Q: What does HISS give for an a-Y2O3/a-SiO2 stack (interface (2)) (remark: one small model of the interface; the same calculation in HSE06 missed its lab check)?
A: The hole barrier from the VBM of amorphous Y2O3 to the VBM of amorphous SiO2 (valence band offset) is 2.13 eV and the conduction band minimum of amorphous SiO2 relative to the conduction band minimum of amorphous Y2O3 is 0.53 eV.

Q: What does r²SCAN on r²SCAN+rVV10 geometries give for one He atom in vitreous HfO2 (at the bottleneck of one simulation cell, within a ring of 4 Hf and 4 O, centered 1.38 Å from the nearest atom of the unperturbed glass, shortest contact He···O 1.94 Å) (remark: not checked against measurements; a learned potential made the glass; bonds of the glass change)?
A: The Ea for permeation (highest transition state on the easiest route through the glass vs. the free gas) is 2.31 eV and the diffusion activation energy ED (maximum along the most favourable pathway through the glass, measured from the most stable site) is 1.85 eV.